DFT results

| crystal | symmetry | method | formation energy [eV/atom] |
|---|---|---|---|
| CdV2Se4 | C2/m | PET-OMat-S (machine-learned potential) | -0.6 |